Calculated properties

- TiGeSb (100) surface (P4/nmm), film thickness 7.4 Å: DFT (LDA) E_vac − E_F 4.3 eV
- TiAg (100) surface (P4/nmm), film thickness 4.3 Å: DFT-r2SCAN E_vac − E_F 3.8 eV
- TiCuAl2 (100) surface (Pmn21), film thickness 8.2 Å: DFT (LDA) E_vac − E_F 4.5 eV
- NbW3Ti2C6 (C2/m), (010) surface, 13.8 Å film: DFT-PBEsol E_vac − E_F 4.4 eV
- ZrTi4N5 (I4/m), (001) surface, 6.4 Å film: DFT-r2SCAN E_vac − E_F 2.6 eV
- NiFe (11-20) surface (R-3m), film thickness 5.0 Å: DFT-PBE E_vac − E_F 4.3 eV
- CsCl-type PtAl (110) surface, film thickness 13.0 Å: DFT-PBEsol E_vac − E_F 4.8 eV
- EuGe2-type CaSi2 (P-3m1), (11-20) surface, 9.7 Å film: DFT (LDA) E_vac − E_F 4.2 eV
- TiVGe2Si2 (110) surface (F222), film thickness 8.2 Å: DFT-r2SCAN E_vac − E_F 4.1 eV
- ordered TiGa0.5Al0.5 (110) surface (Pmmm), film thickness 4.6 Å: DFT-PBEsol E_vac − E_F 4.4 eV
- Y2Sc2Si3 (11-20) surface (P-6m2), film thickness 11.8 Å: DFT-r2SCAN E_vac − E_F 3.7 eV
- rock-salt InP (Fm-3m), (001) surface, 13.6 Å film: DFT-r2SCAN E_vac − E_F 4.7 eV; vs measured: InP (zincblende, F-43m): work function = 4.7 eV (300 K)
- MgAg2Al (Fm-3m), (110) surface, 6.9 Å film: DFT-PBE E_vac − E_F 4.2 eV
- TiVC2 (10-10) surface (R-3m), film thickness 4.3 Å: DFT-PBE E_vac − E_F 4.3 eV
- Ru3Co2NiAl6 (10-10) surface (P-3m1), film thickness 3.6 Å: DFT-PBEsol E_vac − E_F 4.5 eV
- ordered W0.5Mo0.5Si2 (110) surface (P4/mmm), film thickness 4.5 Å: DFT-PBE E_vac − E_F 4.4 eV
- rock-salt HfN (110) surface, film thickness 12.8 Å: DFT-PBE E_vac − E_F 3.8 eV; vs measured: HfN (Fm-3m): work function = 3.7 eV
- AuSbTe2 (11-20) surface (R3m), film thickness 6.2 Å: DFT-PBE E_vac − E_F 4.7 eV
- NiSi2 (100) surface (I4/mcm), film thickness 11.0 Å: DFT-PBEsol E_vac − E_F 5.0 eV; vs measured: NiSi2 (Fm-3m): work function = 5.03 eV
- TaW (Pm-3m), (110) surface, 6.9 Å film: DFT-PBE E_vac − E_F 4.7 eV
- Sr2FeO3Cl (100) surface (P4/nmm), film thickness 7.7 Å: DFT-PBEsol (remark: not the ground state) E_vac − E_F 3.6 eV
- Ni2CuSn (001) surface (Cmcm), film thickness 4.3 Å: DFT-PBE E_vac − E_F 4.5 eV
- RuCo3Ni2 (11-20) surface (P3m1), film thickness 7.6 Å: vdW-DF2 E_vac − E_F 4.3 eV
- NbWS2Se2, ultrathin sheet: DFT-PBEsol E_vac − E_F 5.8 eV